TaNb4Ga3 (I4/mcm) by PET-OMAD-S (machine-learned potential) => E_f -0.4 eV/atom
Na2ZnSiSe4 (I-4) by PET-MAD-S 1.6 (machine-learned potential) => elastic stiffness constant C11 65.24 GPa, elastic stiffness constant C12 24.66 GPa, elastic stiffness constant C13 27.96 GPa, elastic stiffness constant C33 26.82 GPa, elastic stiffness constant C44 18.77 GPa
Ge2MgSrZn2(11-20) slab (P-3m1), film 6.4 angstroms in thickness by PBEsol => electronic density of states near the Fermi level (within about 0.2 eV) 0.537 states/eV per atom
AlCNNb (P3m1), V_Nb⁰ defect (next to 4 C), 36 atoms per supercell by r2SCAN => electronic density of states near the Fermi level (within about 0.4 eV) 0.317 states/eV per atom
Ge4SiSn(010) slab (Cm), 4.1 Å slab, dangling bonds saturated with H by HSE12s => computed E_g (direct) 2.678 eV
CdCl6Cs2Sr (Fm-3m) by mBEEF => computed largest energy gap near the Fermi level 5.190 eV, computed E_LUMO − E_HOMO 5.190 eV
MgPtZr2(110) slab (P4mm), film 9.4 angstroms in thickness by PBEsol => γ_surf 1.6 J/m²
Ni3CuAl4 (Im-3m), neutral Ni vacancy, 32-atom cell, from the pure elements by r2SCAN => formation energy E_f 1.3 eV
ordered Hf1.5Zr0.5N (C2/m), V_N⁰ defect (next to 5 Hf and 1 Zr), 36 atoms per supercell, pure elements as reference by HSE06 (remark: doubtful: it includes the strain energy of another functional's geometry) => formation energy E_f 3.8 eV
CaH6LuNa (P-6) by TASK => computed largest energy gap near the Fermi level 4.564 eV, computed E_LUMO − E_HOMO 4.564 eV
Mg3Pb4Se7(100) slab (C2/m), film 8.3 angstroms in thickness by HSE06 => computed energy band gap 1.2 eV
Al2InN2P (Cm), O_N defect (site 3 of 4), substitution level 1/12 by SevenNet-0 (machine-learned potential) => substitution energy E_sub -2.1 eV
YInGaN3 (P21) by HSE06 => computed E_g (direct) 2.808 eV
B-niobium pentoxide, Se_Nb defect, substitution level 1/8 by PBEsol => net spin magnetic moment per cell 1 μ_B, largest single-site spin moment (m_max) 0.127 μ_B
Pt3Cu7 (C2/m) by PBEsol => bulk modulus 204 GPa
A15 Mo3Sn (Pm-3n), Au_Mo defect, substitution level 1/24 by HSE06 => electronic density of states near the Fermi level (within about 0.4 eV) 0.464 states/eV per atom
B4FeNb (P6/mmm) by r2SCAN+rVV10 => electronic density of states near the Fermi level (within about 0.4 eV) 0.366 states/eV per atom
calcium tungstate (I41/a), Mg_W defect, substitution level 1/8 by LDA => net spin magnetic moment per cell 3.996 μ_B, largest single-site spin moment (m_max) 0.658 μ_B
AlAsIn2N2 (Imm2) by r2SCAN+SOC => electronic density of states near the Fermi level (within about 0.4 eV) 0.036 states/eV per atom
Mg2PtPd (Cmmm) by PBEsol => electronic density of states near the Fermi level (within about 0.4 eV) 0.234 states/eV per atom, G_Hill 51.98 GPa, polycrystalline Young's modulus (Hill) 136.5 GPa, isotropic Poisson ratio (VRH) 0.312
Al2Pd5Pt (I4/mmm) by EAM (force field) => G_Hill 50.19 GPa, polycrystalline Young's modulus (Hill) 136.1 GPa, highest Γ-point phonon frequency of the simulation cell 300.5 cm⁻¹, isotropic Poisson ratio (VRH) 0.356, polycrystalline longitudinal sound velocity 4.549 km s⁻¹, shear sound speed (polycrystalline) 2.152 km s⁻¹
AlN3Ti4 (P63/mmc), B_N defect (site 2 of 2), 4.17% B-doped by HSE06 (remark: doubtful) => net spin magnetic moment per cell 0.500 μ_B, largest single-site spin moment (m_max) 0.086 μ_B
Po3Se (Im-3m) by r2SCAN => ρ 8.756 g/cc, average nearest-neighbor distance 3.223 Å, a-axis lattice constant 6.445 Å, average distance d_avg from Po to the 6 nearest atoms 3.223 Å, average distance d_avg from Se to the 6 nearest atoms 3.223 Å
ordered In0.2Ga0.8P (R3m), V_Ga⁰ defect (site 2 of 4), 30 atoms per supercell, pure elements as reference by PBEsol => formation energy E_f 4.4 eV